Calculated properties

[HSE06-D3(BJ)//r2SCAN+rVV10] hydroxylated (101) face of α-cristobalite (SiO2) bearing 4.9 Q³ silanols per nm², etch step (*O)Si(CH3)3 + HF(g) + H2O(g) → *OH + H2O(g) + SiF(CH3)3(g) (HF breaking the last Si-O back bond, with H2O as the proton's relay), lateral cell size: 1.63 nm² (remark: not checked against measurements): ΔE_ads of the co-adsorbed reactant pair (negative if favorable) = -1.37 eV, energy of the separated products relative to the separated reactants = -0.01 eV, reaction energy from separated reactants to adsorbed products = -1.19 eV, energy change on desorption of both gaseous product molecules = 1.18 eV